Calculated properties

compound, symmetry, system, theory, result
molybdenum mononitride, R3m, -, "PET-MAD, harmonic (on a structure that the potential relaxed and DFT didn't)", "lowest zone-center optical phonon frequency (MLIP, imaginary shown as negative) 51 cm⁻¹; ω_max(Γ) (MLIP, no LO-TO splitting) 557 cm⁻¹; lowest vibrational wavenumber among modes that double the unit cell (machine-learned force field, negative when imaginary) -196 cm⁻¹; largest imaginary phonon frequency from a machine-learning potential (given as negative, 0 if none) -196 cm⁻¹; maximum phonon frequency (machine-learning potential) 566 cm⁻¹"
La7Pt4As6, R-3m, -, "PET-OMat, harmonic (on a structure that the potential relaxed and DFT didn't)", "lowest zone-center optical phonon frequency (MLIP, imaginary shown as negative) 26 cm⁻¹; ω_max(Γ) (MLIP, no LO-TO splitting) 186 cm⁻¹; lowest vibrational wavenumber among modes that double the unit cell (machine-learned force field, negative when imaginary) 13 cm⁻¹; largest imaginary phonon frequency from a machine-learning potential (given as negative, 0 if none) 0 cm⁻¹; maximum phonon frequency (machine-learning potential) 219 cm⁻¹; average vibrational frequency calculated with a machine-learned force field 111 cm⁻¹"
RbNi3O6, Cmcm, element: Ni, "PET-OMat, harmonic (on a structure that the potential relaxed and DFT didn't)", "lowest zone-center optical phonon frequency (MLIP, imaginary shown as negative) 26 cm⁻¹; ω_max(Γ) (MLIP, no LO-TO splitting) 634 cm⁻¹; lowest vibrational wavenumber among modes that double the unit cell (machine-learned force field, negative when imaginary) 17 cm⁻¹; largest imaginary phonon frequency from a machine-learning potential (given as negative, 0 if none) 0 cm⁻¹; maximum phonon frequency (machine-learning potential) 634 cm⁻¹; average vibrational frequency calculated with a machine-learned force field 381 cm⁻¹"
Sn2SbSe2I3, Cmc2_1, -, "a learned potential, harmonic, on a structure that the potential relaxed and DFT didn't", "lowest zone-center optical phonon frequency (MLIP, imaginary shown as negative) 17 cm⁻¹; ω_max(Γ) (MLIP, no LO-TO splitting) 230 cm⁻¹; lowest vibrational wavenumber among modes that double the unit cell (machine-learned force field, negative when imaginary) 12 cm⁻¹; largest imaginary phonon frequency from a machine-learning potential (given as negative, 0 if none) 0 cm⁻¹; maximum phonon frequency (machine-learning potential) 233 cm⁻¹; average vibrational frequency calculated with a machine-learned force field 94 cm⁻¹"
KCrPO4, Pmn2_1, -, "a learned potential, harmonic, on a structure that the potential relaxed and DFT didn't", "lowest zone-center optical phonon frequency (MLIP, imaginary shown as negative) 82 cm⁻¹; ω_max(Γ) (MLIP, no LO-TO splitting) 1168 cm⁻¹; lowest vibrational wavenumber among modes that double the unit cell (machine-learned force field, negative when imaginary) 32 cm⁻¹; largest imaginary phonon frequency from a machine-learning potential (given as negative, 0 if none) 0 cm⁻¹; maximum phonon frequency (machine-learning potential) 1184 cm⁻¹; average vibrational frequency calculated with a machine-learned force field 435 cm⁻¹"
Cs2Rh3Nb3Te12, P1, element: Cs, "a learned potential, harmonic, on a structure that the potential relaxed and DFT didn't", "lowest zone-center optical phonon frequency (MLIP, imaginary shown as negative) 27 cm⁻¹; ω_max(Γ) (MLIP, no LO-TO splitting) 268 cm⁻¹; lowest vibrational wavenumber among modes that double the unit cell (machine-learned force field, negative when imaginary) 10 cm⁻¹; largest imaginary phonon frequency from a machine-learning potential (given as negative, 0 if none) 0 cm⁻¹; maximum phonon frequency (machine-learning potential) 268 cm⁻¹; average vibrational frequency calculated with a machine-learned force field 134 cm⁻¹"
LaZr2Zn6, P6/mmm, -, "PET-MAD, harmonic (on a structure that the potential relaxed and DFT didn't)", "lowest zone-center optical phonon frequency (MLIP, imaginary shown as negative) 70 cm⁻¹; ω_max(Γ) (MLIP, no LO-TO splitting) 215 cm⁻¹; lowest vibrational wavenumber among modes that double the unit cell (machine-learned force field, negative when imaginary) -15 cm⁻¹; largest imaginary phonon frequency from a machine-learning potential (given as negative, 0 if none) -15 cm⁻¹; maximum phonon frequency (machine-learning potential) 234 cm⁻¹"
Ge3SeS5, Cc, -, "a learned potential, harmonic, on a structure that the potential relaxed and DFT didn't", "lowest zone-center optical phonon frequency (MLIP, imaginary shown as negative) 35 cm⁻¹; ω_max(Γ) (MLIP, no LO-TO splitting) 448 cm⁻¹; lowest vibrational wavenumber among modes that double the unit cell (machine-learned force field, negative when imaginary) 16 cm⁻¹; largest imaginary phonon frequency from a machine-learning potential (given as negative, 0 if none) 0 cm⁻¹; maximum phonon frequency (machine-learning potential) 454 cm⁻¹; average vibrational frequency calculated with a machine-learned force field 232 cm⁻¹"
SrMnOF4, P2_1/m, -, "a learned potential, harmonic, on a structure that the potential relaxed and DFT didn't", "lowest zone-center optical phonon frequency (MLIP, imaginary shown as negative) -158 cm⁻¹; ω_max(Γ) (MLIP, no LO-TO splitting) 941 cm⁻¹; lowest vibrational wavenumber among modes that double the unit cell (machine-learned force field, negative when imaginary) -157 cm⁻¹; largest imaginary phonon frequency from a machine-learning potential (given as negative, 0 if none) -158 cm⁻¹; maximum phonon frequency (machine-learning potential) 969 cm⁻¹"
CaSi5P5F2, R3m, -, "a learned potential, harmonic, on a structure that the potential relaxed and DFT didn't", "lowest zone-center optical phonon frequency (MLIP, imaginary shown as negative) 17 cm⁻¹; ω_max(Γ) (MLIP, no LO-TO splitting) 554 cm⁻¹; lowest vibrational wavenumber among modes that double the unit cell (machine-learned force field, negative when imaginary) 9 cm⁻¹; largest imaginary phonon frequency from a machine-learning potential (given as negative, 0 if none) 0 cm⁻¹; maximum phonon frequency (machine-learning potential) 554 cm⁻¹; average vibrational frequency calculated with a machine-learned force field 314 cm⁻¹"
CaC2O5, Fdd2, -, "PET-MAD, harmonic (on a structure that the potential relaxed and DFT didn't)", "lowest zone-center optical phonon frequency (MLIP, imaginary shown as negative) -70 cm⁻¹; ω_max(Γ) (MLIP, no LO-TO splitting) 1719 cm⁻¹; lowest vibrational wavenumber among modes that double the unit cell (machine-learned force field, negative when imaginary) -29 cm⁻¹; largest imaginary phonon frequency from a machine-learning potential (given as negative, 0 if none) -70 cm⁻¹; maximum phonon frequency (machine-learning potential) 1793 cm⁻¹"
Na2CoH5, P4/mmm, -, "PET-OMat, harmonic (on a structure that the potential relaxed and DFT didn't)", "lowest zone-center optical phonon frequency (MLIP, imaginary shown as negative) 113 cm⁻¹; ω_max(Γ) (MLIP, no LO-TO splitting) 1779 cm⁻¹; lowest vibrational wavenumber among modes that double the unit cell (machine-learned force field, negative when imaginary) 46 cm⁻¹; largest imaginary phonon frequency from a machine-learning potential (given as negative, 0 if none) 0 cm⁻¹; maximum phonon frequency (machine-learning potential) 1968 cm⁻¹; average vibrational frequency calculated with a machine-learned force field 686 cm⁻¹"